| crystal | symmetry | system | functional | remark | d(O–C) for the 4 closest C atoms [Å] | O–C bond-stretching force constant (4 nearest C neighbours) [eV/Å²] |
|---|---|---|---|---|---|---|
| C | Fd-3m | O on C's site, charge +2 | PBEsol | from a small supercell, whose images affect the defect strongly | 1.66 | -5.8 |